First-principles data

[PBEsol on HSE06 bands with spin–orbit coupling] 3R-MoSe2 (R3m, no. 160), +1.5% [11-20] uniaxial strain (remark: doubtful): average μh normal to the stress axis at 300 K = 168.6 cm²/(V s)